{"formula": "AlSnS2", "sg": "C2/c", "xc": "r²SCAN+rVV10", "energy of formation [eV per atom]": -0.82}
{"formula": "tetragonal Zn2InGa2", "sg": "P4/mbm", "xc": "r2SCAN meta-GGA", "energy of formation [eV per atom]": 0.13}
{"formula": "HfZr2Ni4Bi2Sb2", "sg": "I-42m", "xc": "r2SCAN meta-GGA", "energy of formation [eV per atom]": -0.57}
{"formula": "triclinic C12H16NiS8", "sg": "P1", "xc": "r²SCAN+rVV10", "energy of formation [eV per atom]": -0.06}
{"formula": "Sc2FeRuRh4B2", "sg": "P4/mbm", "xc": "r2SCAN meta-GGA", "energy of formation [eV per atom]": -0.79}
{"formula": "triclinic Co3(SeO3)3·H2O", "sg": "P-1", "xc": "r²SCAN+U", "energy of formation [eV per atom]": -1.12}
{"formula": "tetragonal Co2Sc2O7", "sg": "I41/a", "xc": "r²SCAN+U", "energy of formation [eV per atom]": -2.28}
{"formula": "rhombohedral TiV2C2", "sg": "R-3m", "xc": "r2SCAN meta-GGA", "energy of formation [eV per atom]": -0.74}
{"formula": "La5Au2", "sg": "C2/c", "xc": "r2SCAN meta-GGA", "energy of formation [eV per atom]": -0.52}
{"formula": "Sr22Nb10O47", "sg": "P1", "xc": "r2SCAN meta-GGA", "energy of formation [eV per atom]": -3.12}
{"formula": "orthorhombic Sn2OBrF", "sg": "Cmme", "xc": "r2SCAN meta-GGA", "energy of formation [eV per atom]": -1.51}
{"formula": "orthorhombic ZnSc2S4", "sg": "Pnma", "xc": "r2SCAN meta-GGA", "energy of formation [eV per atom]": -1.82}
{"formula": "trigonal AgNi2Cl6", "sg": "P-31m", "xc": "r²SCAN+U", "energy of formation [eV per atom]": -0.81}
{"formula": "tetragonal LiAcPt2In", "sg": "I-4m2", "xc": "r2SCAN meta-GGA", "energy of formation [eV per atom]": -0.97}
{"formula": "Pd6B", "sg": "Fddd", "xc": "r2SCAN meta-GGA", "energy of formation [eV per atom]": -0.20}
{"formula": "Co(C2H8N2)(C2O4)", "sg": "P-1", "xc": "r²SCAN+rVV10", "energy of formation [eV per atom]": -0.62}
{"formula": "rhombohedral Ca3SnCl8", "sg": "R-3m", "xc": "r²SCAN+rVV10", "energy of formation [eV per atom]": -2.37}
{"formula": "monoclinic La8AgGa2", "sg": "C2/m", "xc": "r2SCAN meta-GGA", "energy of formation [eV per atom]": -0.30}
{"formula": "orthorhombic MgPd8Sb2", "sg": "Immm", "xc": "r2SCAN meta-GGA", "energy of formation [eV per atom]": -0.47}
{"formula": "monoclinic La2CrNpS6", "sg": "P21/c", "xc": "r2SCAN meta-GGA", "energy of formation [eV per atom]": -2.03}
{"formula": "rhombohedral Hf2Ta5Co6", "sg": "R-3m", "xc": "r2SCAN meta-GGA", "energy of formation [eV per atom]": -0.16}
{"formula": "Pd5Pt6Cu", "sg": "Immm", "xc": "r2SCAN meta-GGA", "energy of formation [eV per atom]": -0.06}
{"formula": "orthorhombic BaYCuTeS2", "sg": "Cmcm", "xc": "r²SCAN+rVV10", "energy of formation [eV per atom]": -1.77}
{"formula": "Sc5ZrRh4", "sg": "P4/mmm", "xc": "r2SCAN meta-GGA", "energy of formation [eV per atom]": -0.84}